Simulation summary

Compound; Symmetry; Case; Theory; Remark; Result
Ag4Ta3NbO12; Im-3m, cubic; -; r²SCAN; -; mean atomic volume 12 A^3/atom
TiAu4; I4/m, tetragonal; (100) facet, 12.9 Å slab; MS-B86bl; -; density of states within about 0.2 eV of the Fermi energy 0.513 states/eV per atom
Co4Ni2Pt3Cu; Cm; -; PBEsol; -; E_form 0.0 eV/atom
CaNi4Sn6; I-42m, tetragonal; (001) facet, 14.0 Å slab; r²SCAN; -; "mean NN distance 2.586 Å; slab thickness between the outermost nuclei 13.59 Å; separation of the closest pair of atoms 2.438 Å"
Bi8Se5S; C2/m, monoclinic; -; rev-vdW-DF2; -; "mass per unit volume 8.222 g/cm3; mean NN distance 2.964 Å; cell parameter a 26.83 Å; cell length b 4.287 Å; unit cell dimension c 7.401 Å; β (conventional cell) 95.15 degrees"
Ag2GaBS4; I-4, tetragonal; (100) facet, 11.0 Å slab; PBEsol; -; electron affinity (EA) 4.8 eV
AgInSn2; P4/mmm, tetragonal; -; r²SCAN; doubtful: the k-mesh, or the interpolation on it, may be too coarse; "cell parameter a 3.308 Å; unit cell dimension c 8.960 Å"
MgAu3Cu; C2/c, monoclinic; neutral Au-on-Mg antisite defect (Au_Mg), 30-site supercell; r²SCAN; -; density of states within about 0.4 eV of the Fermi energy 0.278 states/eV per atom
MgSnP2O8; C2/m; -; AK13; doubtful; direction-averaged hole mass mh (harmonic mean) 2.455 m_0
CsTlF2; C2/m, monoclinic; (001) facet, 10.8 Å slab; HSE12s; -; ionization potential (IP) 6.2 eV
AgCu3; Imma, orthorhombic; (001) facet, 22.1 Å slab; PET-OMat-S (machine-learned potential); -; γ_surf 1.0 J/m²
Ni6Ge2Si; P-62m, hexagonal; (10-10) facet, 16.7 Å slab; r²SCAN; -; density of states within about 0.2 eV of the Fermi energy 0.430 states/eV per atom
ZrGeSSe3; Cmc21, orthorhombic; -; r2SCAN+D3(BJ); -; "cell parameter a 3.697 Å; cell length b 14.87 Å; unit cell dimension c 10.45 Å"
MgScPdNi; F-43m, cubic; neutral Sc-on-Mg antisite defect (Sc_Mg), 32-atom cell, μi = μi(pure element); r2SCAN+rVV10; -; formation enthalpy -0.5 eV
Ir4CoAl5; P4/mmm, tetragonal; -; r²SCAN; -; B0 235 GPa
Cs2PtHgBr6; I4/mmm, tetragonal; -; PBEsol; -; "elastic stiffness constant C33 46.33 GPa; elastic stiffness constant C44 4.23 GPa; Poisson's ratio from the Hill-averaged bulk and shear moduli 0.303; isotropic aggregate VP 2.187 km s⁻¹; isotropic aggregate VS 1.162 km s⁻¹; Debye temperature derived from elastic moduli 120.2 K"